MgO(100) covered by Zr(10-10), lattice match 2 was studied in r2SCAN+rVV10, where its shortest distance across equals 2.28 Å and its interface dipole equals 2.19 eV.

ZnSe(110) on monoclinic Ga<sub>2</sub>O<sub>3</sub>(100) was studied in r2SCAN+rVV10 with HSE06 band edges, where its valence offset (film less substrate) equals 2.19 eV and its conduction offset (film less substrate) equals 0.365 eV.